Calculated properties

m-hafnium oxide, Ti-Mg pair (Ti_Hf–Mg_Hf), M_tot = 0 μ_B at q = 0, M_tot = 1 μ_B at q = -1, metastable state at q = -1 by DFT (r2SCAN) (remark: one charge is never the lowest (negative U); one vibration describes it poorly; the host also self-traps holes; such barriers missed their lab check, and real ones can be far lower) → classical hole capture barrier at charge -1 from the configuration coordinate diagram 0.57 eV
a-InGaZnO4 (6.9 OH/nm²), reaction O-H* + SiH2I2 → O-SiH2I* + HI (first ligand exchange), calculated in a cell of 1.16 square nanometers by r2SCAN+rVV10 (remark: one patch of a glass that a learned potential made) → Si–O interatomic distance for the new bond in the product structure 1.60 Å
aqueous cleavage of the Si-O bond of Si-OH at a corner of the cube Si8O12, whose other corners bear H (a cluster model of SiO2) by acid hydrolysis with H3O⁺, 1 M etchant, 3 more waters treated explicitly, associative channel by ωB97M-V/C-PCM//B3LYP-D4 (remark: this method missed its lab check; probably too high, as the hydronium must stay beside the bond) → G(reactant complex) − G(separated reactants) at 25 °C 43.5 kJ mol⁻¹, relative Gibbs free energy of TS1 (Si-O bond forming and 2 H transfers, 25 °C, separated reactants set to zero) 87.8 kJ mol⁻¹, Gibbs free energy of the intermediate (adduct) relative to the separated reactants at 25 °C 85.3 kJ mol⁻¹, G_rel of the second TS (Si–O bond rupture with 2 H transfers, 25 °C, isolated reactants = 0) 93.2 kJ mol⁻¹, relative Gibbs energy of the post-reaction complex (25 °C, separated reactants as zero) 41.9 kJ mol⁻¹
the gas-phase protolysis SiHCl(OCH3)2 + CH3OH → SiH(OCH3)3 + HCl by ωB97X-D3(BJ) → distance between the newly bonded Si and O atoms in the first product 1.64 Å, Mayer bond order between the newly bonded Si and O atoms in the first product 1.15, net atomic charge of Si in the first product by Hirshfeld partitioning 0.50 e, length of the new hydrogen–chlorine bond in the second reaction product 1.28 Å, second-product Mayer bond order for the newly created H–Cl bond 0.99
substitutional N on an O site near the amorphous HfO2/amorphous InGaZn4O7 interface, 2.9 Å deep in the a-InGaZn4O7 layer measured from interface 2, bonded to 1 Ga and 3 Zn by hybrid DFT (HSE06) (remark: one site in one model; includes a wider rearrangement of the stack; not converged with the cell's size; its depth differs with its charge; this method missed its lab check) → effective correlation energy U (negative for negative-U behavior), charge state +4 1.03 eV, effective correlation energy U (negative for negative-U behavior), charge state +3 0.51 eV, effective correlation energy U (negative for negative-U behavior), charge state +2 -0.52 eV, effective correlation energy U (negative for negative-U behavior), charge state +1 0.28 eV, effective correlation energy U (negative for negative-U behavior), charge state 0 -0.58 eV
In-Ga-Zn oxide (amorphous, 2:3:1 metal atomic ratio), In atom (bonded to 5 O; 3.42 Å from the defect) at an O vacancy holding two H (charge +2; as one H on metal and a hydroxyl; the missing O was bonded to 1 In and 2 Ga; nearest metals Ga at 1.9 Å, In at 2.1 Å, Ga at 2.5 Å, In at 3.1 Å and Ga at 3.5 Å) by LAK on r2SCAN geometries (remark: such values missed their lab check, which had only other elements; a learned potential made the glass) → ¹¹⁵In NMR quadrupolar coupling parameter C_Q 173 MHz
gaseous Mg(SiMe3)Cl, name: chloro(trimethylsilyl)magnesium by binary-encounter-Bethe (BEB) theory on Hartree-Fock orbitals with an ωB97M-V threshold (remark: not checked against measurements) → electron energy at the ionization cross section maximum 65 eV
Ru(EtCp)2 adsorbed on bare θ-TaN(0001), ending in Ta, coverage 1.12 per nm², intact by rev-vdW-DF2 (remark: the same calculation in r2SCAN+rVV10 missed its lab check; partly dissociated, with a bond stretched by over 18%; the surface is metastable, as it has a lower form) → adsorption energy, defined as E(adsorbate/surface) − E(surface) − E(free adsorbate) -5.38 eV
2×1 reconstruction of the clean Ge(001) surface, reaction PH2C(CH3)3(g) → PHC(CH3)3* + H* (dissociative adsorption) at the two atoms of one dimer (bare Ge and bare Ge), cell cross-section 2.56 nm² parallel to the surface by r2SCAN+rVV10 (remark: not checked against measurements) → ΔE_ads before reaction (negative if bound) -1.55 eV, E(product) − E(separated reactants) -1.75 eV
formation of Al(N(CH3)2)3Cl* and Ti(CH3)Cl2* from Al(N(CH3)2)3* and Ti(CH3)Cl3* on the Al termination of Al3Ti(110) by RPBE//rev-vdW-DF2 (remark: this method puts whole depositions too far uphill) → reaction energy at infinite separation of the adsorbed species 0.59 eV
In-Ga-Zn oxide (amorphous, 3:2:1 metal atomic ratio), In atom (with a share of the trapped electrons; neighbours O at 2.05, 2.23, 2.25 and 2.27 Å; nearest metal Ga at 2.84 Å; 1.78 Å from the defect) at an O vacancy with one H 2.0 Å away (charge -1; as H on metal; the missing O was bonded to 3 In and 1 Ga; the metals nearest to the vacant site are Ga at 1.8 Å, In at 1.8 Å, In at 2.2 Å, In at 2.4 Å and Ga at 3.8 Å) by r2SCAN ΔSCF (remark: not checked against measurements; a learned potential made the glass; it may ionize in a larger cell; metals trap two of the electrons, and in HSE06 such forms are almost never as stable as charge +1; without the cell's charged background, about 0.2 eV higher per unit of positive charge) → In 3d XPS binding energy shift vs. the mean over In atoms in the defect-free film -0.71 eV
reactant complex (RC) for the abstraction Al(CH3)2Cl(g) + GeH3(g) → Al(CH3)2(g) + GeH3Cl(g), doublet spin state by PW6B95-D3(BJ)//ωB97X-D3(BJ) (remark: not checked against measurements) → ΔH_298 with respect to the isolated reactants -33.7 kJ mol⁻¹
the aqueous conversion of [Sr(NO3)(OH)(H2O)6] (distorted dodecahedral, singlet, ligand bound by 1 O) to [Sr(NO3)(OH)(H2O)5] (capped trigonal prismatic, singlet, ligand bound by 1 O), balanced by liquid water; ligand, in any protonation state: nitrate by LC-ωPBE-D3(BJ)/SMD//B3LYP-D4 with no outer waters (remark: not checked against measurements) → standard Gibbs energy change (ΔG°, 25 °C) -18.9 kJ mol⁻¹
Si diffusion along the coincidence interface of Ru(0001) with Ti-terminated TiN(111), matched at 16:13 surface cells, rotated by 13.9°, TiN strained by 0.3% and 0.3% by DFT (r2SCAN) (remark: this method missed its lab check; an idealized interface) → energy difference between substitutional Si and the most stable state of Si there 0.00 eV, energy of the Si–vacancy pair on the Ru lattice sites above the Si ground-state configuration there 1.47 eV
clean Ti(0001), Cl atom (bonded to 3 Ti of the surface) of the adsorbed product of the step WCl5 → WCl4* + Cl*, adsorbate coverage of 0.84 per nm² by r2SCAN on r2SCAN+rVV10 geometries (remark: the product may have lower forms) → Bader effective charge of chlorine in the ground state -0.77 e, final-state Bader charge of Cl, including the core-hole charge -0.17 e, adsorbate's uptake of Bader electrons in response to core ionisation (overstates the charge transfer) 0.45
α-cristobalite SiO2(101) surface with 4.9 single silanol groups per nm², band of the antisymmetric Si-O stretch of O bonded to two Si (one mode per cell) at the reacting site before the step O-SiMe3* + [AlMe2(OiPr)]2 → O-Al2Me3(OiPr)2* + SiMe4 (earlier: SiMe3(NMe2) binds at O-H and loses NMe2 as HNMe2), cell covering 1.6 square nanometres by r2SCAN+rVV10 (remark: such values missed their lab check in r2SCAN+rVV10) → harmonic wavenumber 1085 cm-1, harmonic wavenumber with deuterium substituted for hydrogen 1085 cm-1
In-Ga-Zn oxide (amorphous, 1:1:2 metal atomic ratio), Ga atom (neighbours O at 1.82, 1.85 and 1.86 Å; nearest metal Ga at 3.04 Å; 1.89 Å from the defect) with the most spin in its sphere at an O vacancy with one H 2.2 Å away (charge 0; as H on metal; the missing O was bonded to 2 Ga and 1 Zn; the metals nearest to the vacant site are Ga at 1.9 Å, Zn at 2.5 Å, Ga at 2.7 Å, Zn at 3.1 Å and Zn at 3.2 Å) by HSE06 on r2SCAN geometries (remark: a learned potential made the glass; this form is never the stable one in HSE06) → l = 0 component of the spin population in the atom's PAW augmentation sphere 0.111 electrons, spin-up minus spin-down p occupancy of the atom's PAW sphere 0.117 electrons, spin-up minus spin-down d occupation in the atom's PAW sphere 0.007 electrons
diffusion of the Al self-interstitial along the coincidence interface of RuAl(110) with Ti(0001), domain matching at 10:18 surface unit cells, 5.3° twist, Ti carrying strains of -2.2% and -4.2% by DFT (r2SCAN) (remark: this method missed its lab check; an idealized interface; metastable, as the host can rebuild around the defect; the defect's lowest form includes an antisite, and might come apart) → segregation energy referenced to the identical defect in bulk RuAl (negative values favor segregation) -1.86 eV
alpha-gallium nitride, Zn-Li pair (Zn_Ga–Li_Ga), μ_tot(q = +1) = 2 μB, μ_tot(q = 0) = 1 μB by DFT (r2SCAN) (remark: the spin is unsure) → mass-weighted lattice relaxation ΔQ between the +1 and 0 charge states 1.92 amu^½ Å, maximum displacement of any atom between the q = +1 and q = 0 geometries 0.11 Å
the reaction Mo(CH2CHCH2)Cp(CO)2* → Mo(CH2CHCH2)Cp(CO)* + CO* on Mo(110) precovered with 11.4 O per nm², 1.75 nm² cell by RPBE//rev-vdW-DF2 (remark: the layer has a lower arrangement that the search missed; the layer rearranges into a higher form than its reference, and a lower one may exist; only an estimate, as no saddle converged) → TS energy vs. gas-phase reactant 3.36 eV, transition-state destabilisation relative to the clean surface, both energies referenced to the gas (positive = less stable) 5.29 eV
glassy AlOF, ligand transfer F* + SiBr4 → Br* + SiFBr3, which hands Br to a top Al atom (originally bonded to 4 F and 2 O), simulation cell with a 1.39 nm² cross-section parallel to the surface by rev-vdW-DF2//r2SCAN+rVV10 (remark: not checked against measurements; one site of one small amorphous model; the starting site has a lower form) → adsorption energy of the reactant in the initial state, negative when bound -0.55 eV, ΔE (separated reactants → separated products) -0.12 eV, reaction energy from the separated reactants to the adsorbed products, before desorption 0.18 eV
Ti_Ge-doped rutile-type GeO2 (P42/mnm) at 2.08% Ge-site occupancy (7.5×10^20 cm^-3), neutral dopants on a regular lattice, r2SCAN cell of the dopant-free crystal, SOC off by LAK on r2SCAN geometries (remark: not checked against measurements) → energy shift of the top of the valence band on doping, with the cores of the host atoms lined up -0.002 eV, remaining spectral weight at the top of the valence band 100 %, Ti character of the VBM 0.0 %, change in CBM energy due to doping, with the host atom cores as reference 0.099 eV, conduction-band-edge spectral weight after doping 89 %, Ti-projected weight of the conduction-band edge 6.6 %
reaction 2 Ni(EtCp)2(g) + 3 Al(C2H5)3(g) → Ni2Al3(s) + 4 cyclo[C(CHCH3)CHCHCHCH](g) + 9 C2H4(g) + 13/2 H2(g) by r2SCAN+rVV10//rev-vdW-DF2 (remark: this method missed its lab check, putting depositions too far uphill) → ΔE_el for the reaction 9.88 eV, Δ_rG at 200 °C, p_i = 1 bar for every gas -1.05 eV, Δ_rG at 300 °C, p_i = 1 bar for every gas -2.94 eV, Δ_rG at 400 °C, p_i = 1 bar for every gas -4.83 eV
rhombohedral lanthanum aluminate, Al vacancy, M_tot = 2 μ_B at q = +1, M_tot = 1 μ_B at q = 0, metastable state at q = 0 by DD-r2SCAN (remark: the same atoms are lower as another defect; the carrier changes its orbital on the way; from an extrapolated curve; such barriers missed their lab check, and real ones can be far lower) → classical electron capture barrier at charge +1 from the configuration coordinate diagram 1.85 eV, classical hole capture barrier at charge 0 from the configuration coordinate diagram 0.00 eV
non-crystalline Ga-Zn oxide of metal composition Ga:Zn = 1:2, Ga atom (bonded to 4 O; 3.54 Å from the defect) at an O vacancy holding one H (charge +1; as H on metal; the missing O was bonded to 1 Ga and 3 Zn; nearest metals Zn at 1.8 Å, Zn at 1.9 Å, Zn at 2.8 Å, Ga at 3.0 Å and Zn at 3.2 Å) by DFT (r2SCAN) (remark: not checked against measurements; a learned potential made the glass; includes a lasting rearrangement of the glass; without the cell's charged background, about 0.2 eV higher per unit of positive charge; with the core hole its sign may differ) → Ga 1s BE shift (initial state only) vs. mean Ga BE of the defect-free film 0.05 eV, Ga 1s binding energy shift without final-state effects, relative to the same atom in the absence of the defect -0.02 eV
*(CH3)3CNH2 → *CH3C(CH2)(CH3)NH2 + *H over Pt(111) by r2SCAN+rVV10//rev-vdW-DF2 (remark: the same calculation in rev-vdW-DF2 missed its lab check) → E_a from the adsorbed reactant 0.76 eV, TS energy vs. gas-phase reactant -1.07 eV
Al7BN8 in Cm, Sc on the B site, alloy with an ordered atomic arrangement by DFT (r2SCAN) → d_min(Sc–N), q = 0 2.06 Å, scandium displacement from the lattice site in the 0 charge state 0.18 Å
amorphous In-Ga-Zn oxide (In:Ga:Zn = 1:3:2), O atom (bonded to 2 In, 1 Ga and 1 Zn; 3.43 Å from the defect) at an O vacancy (charge 0; the missing O was bonded to 2 In and 1 Ga; nearest metals In at 1.3 Å, In at 1.8 Å, Ga at 2.9 Å, Zn at 3.3 Å and Zn at 3.5 Å) by DFT (r2SCAN) (remark: not checked against measurements; a learned potential made the glass; with the core hole its sign may differ) → O 1s BE shift (initial state only) vs. mean O BE of the defect-free film 0.09 eV, O 1s binding energy shift without final-state effects, relative to the same atom in the absence of the defect -0.01 eV
rhenium in P63/mmc, fully relaxed (10-10)[-12-10] shear deformation by DFT (PBEsol) (remark: in r2SCAN the structure is unstable, or nearly so, even before it's strained) → τ_true at shear strain γ = 17.5% 16.4 GPa, τ_true at shear strain γ = 19.2% 15.9 GPa, τ_true at shear strain γ = 21% 15.5 GPa
F-terminated bixbyite In2O3(111) (3.4 F nm⁻²), ligand transfer F* + AlCl(CH3)2 → CH3* + AlFCl(CH3), which hands CH3 to a top In atom (originally bonded to 3 O and 3 F; already with 2 CH3 in place of as many F; already 2.7 Å from its original site), simulation cell with a 1.78 nm² cross-section parallel to the surface by r2SCAN+rVV10 → r(C-In) at the TS, bond formed 2.24 Å, r(Al-F) at the TS, bond formed 2.03 Å, aluminum-carbon distance in the transition-state geometry, for the bond that breaks 2.48 Å, F–In separation at the saddle point (shortest of 3 bonds broken in the reaction) 2.24 Å, F–In separation at the saddle point (longest of 3 bonds broken in the reaction) 3.12 Å, lower bound on ν‡, the imaginary frequency at the saddle point 122 cm-1
intermetallic Al3Hf in I4/mmm, free-standing 1.15 nm diameter [100] nanowire, D0_22, 24-atom repeat unit (Al18Hf6) by DFT (r2SCAN) (remark: partly reconstructed from the ideal cut) → DOS at E_F 0.491 states/(eV atom)
intermediate in the aqueous cleavage of the Si-Si bond of SiF3-SiH2PH2 (a cluster model of phosphorus-doped silicon) by water, 3 further explicit waters, in pure water, associative path; at this point: adduct by ωB97M-V/SMD//B3LYP-D4 → Wiberg bond order between the central Si and the leaving Si 0.87, q_IAO(central Si) 1.66 e, IAO partial charge of the leaving silicon atom 0.27 e, WBI of the newly formed Si–O bond 0.66